Q: What does DFT-PBEsol give for intermetallic TiRu2 [P-6m2]?
A: The lowest zone-centre optic mode frequency (negative when imaginary) is -84.19 cm⁻¹.